[HSE06 hybrid DFT] Tl2HfBr6 (space group C2/m): crystallographic density D_x = 5.575 g/cm^3, avg. NN distance r_NN = 2.797 angstrom, unit-cell edge length a = 13.14 angstrom, b-axis lattice constant = 7.580 angstrom, lattice parameter c = 7.795 angstrom, interaxial angle β in the conventional cell = 125.1 deg
[DFT (PBEsol)] CaSc₂ZrO₆ (space group R3̄): static k value = 17
[DFT-LDA] SrInSnH (space group P3m1): cell volume per atom = 23 Å^3/atom
[DFT (PBEsol)] SrCaCl2 (space group R-3m): elastic constant C13 = 23.48 GPa, elastic constant C33 = 38.23 GPa, elastic constant C44 = 6.53 GPa, Poisson's ratio (Voigt–Reuss–Hill average) = 0.370, speed of sound (longitudinal, polycrystalline) = 3.912 km s⁻¹, shear sound speed (polycrystalline) = 1.776 km s⁻¹
[r²SCAN+SOC] GaAl₃N₃Sb (space group Cm): cell volume per atom = 16 Å^3/atom
[DFT (PBEsol)] Nb₄Ni₄SiGe₃ (space group I4mm): density of states within about 0.4 eV of the Fermi energy = 0.716 states/eV per atom
[r2SCAN meta-GGA] BaHgIn₃ (space group I4̄m2) (remark: without LO-TO splitting): maximum zone-center phonon frequency (no LO-TO splitting) = 154 cm⁻¹
[SevenNet-l3i5 (machine-learned potential)] NiCoGe2Si2 (space group R3m): compression modulus = 137 GPa
[HSE06 hybrid DFT] yttrium nickelate (space group R3̄c), on the lattice of LaNiO3: density of states within about 0.2 eV of the Fermi energy = 0.095 states/eV per atom, spin polarization near the Fermi level = 100 %, maximum local spin moment = 1.185 Bohr magnetons [experiment: unstrained YNiO3 (monoclinic perovskite, P21/c): ordered moment 0.7 μB (for Ni, Ni4+ site of charge-disproportionated structure)]
[HSE06 hybrid DFT] LaLu₃S₄TeSe (space group P1): calculated VBM–CBM gap = 2.6 eV
[MACE-MPA-0 (machine-learned potential)] MoCo (space group P4/mmm), on the lattice of MoIr: lowest Γ-point phonon frequency excluding acoustic modes (imaginary reported as negative) = 98.33 cm⁻¹
[r²SCAN+D3(BJ)] LaY2F3At6 (space group Cm): formation energy per atom = -2.6 eV/atom